DFT results

Sc5Ti4N7 in C2/m; LDA; net magnetization 0.0 μB/atom
Ba2P in R-3m; r2SCAN (remark: the magnetic order is undecided); highest magnetic moment on any atom 0.05 Bohr magnetons; saturation magnetization 0.07 T; magnitude of the spin polarisation of the Fermi-level density of states 28 %
GaTaN2 in P63/mmc; r2SCAN; net magnetization 0.0 μB/atom
Pb2ThO4(001) in I4/mmm, against: GaAs; band alignment (HSE06, as a correction to r2SCAN+rVV10); ΔE_c relative to GaAs (HSE06, most stable surface) 1.95 eV; hole barrier height Φ_h from GaAs (HSE06, most stable facet) -0.54 eV; minimum band offset relative to GaAs (HSE06) -0.54 eV
NaBa2BiTe in P4/nmm; r2SCAN+rVV10; atomic volume 39 Å^3/atom
TbYSb2 in R-3m, (10-14) surface; r2SCAN+rVV10; work function Φ 4.2 eV
ThHf2O6(10-1) in C2/m; r2SCAN; ionisation energy 6.8 eV
Ta5NbIr4Pt2Al4Sb2 in C222; HSE06; theoretical band-gap energy (incl. SOC) 0.69 eV
Y8O10(O2)F2 in P-1; r2SCAN; theoretical E_g 3.7 eV
Ba3NTe in P63/mmc; r2SCAN; G-modulus 10 GPa; E 27 GPa
Sn2Te5 in R-3m; r2SCAN+rVV10; net magnetization 0.0 μB/atom
HfSn in P213; r2SCAN; crystal density 10.99 g/cc; energy relative to competing phases 98 meV/atom; cohesion energy 5.11 eV atom⁻¹; DOS at E_F 0.86 per eV per atom
Fe4GaSb in P3m1; r2SCAN; highest magnetic moment on any atom 2.90 Bohr magnetons; saturation magnetization 1.38 T; magnitude of the spin polarisation of the Fermi-level density of states 61 %; energy of the lowest non-ferromagnetic order relative to the ferromagnetic state 7.7 meV per magnetic atom
NbFeSi2 in Pbam, (210) surface; r2SCAN; surface energy per unit area 2.2 J m⁻²
Ba3Pb2(BO3)3Br in C2221; r2SCAN+rVV10; crystal density 6.03 g/cc; energy relative to competing phases -13 meV/atom; cohesion energy 5.88 eV atom⁻¹
C14 HfAl2(10-10) in P63/mmc; r2SCAN; surface energy per unit area 1.9 J m⁻²
NiInSn2 in Cmce; r2SCAN; E_form -0.1 eV atom⁻¹
LiMg4CrF12(310) in P21212; r2SCAN; E_ads of H2O (this calculation's functional) -1.79 eV
Ti5C4N in C2/m; r2SCAN; K_0 271 GPa
Li3Cd28VSe32 in R3; r2SCAN+rVV10; K_0 46 GPa
K4Ga2O3(O2)2 in C2; HSE06; theoretical minimum direct band gap 4.07 eV; theoretical band-gap energy (incl. SOC) 4.07 eV
Pd29Se4 in P4mm; r2SCAN+rVV10 (remark: the magnetic order is undecided); net magnetization 0.2 μB/atom
Be3TaN3(10-11) in P63/mmc; r2SCAN; surface energy per unit area 1.8 J m⁻²
BaAg2TiTe4 in I-42m; r2SCAN+rVV10; net magnetization 0.0 μB/atom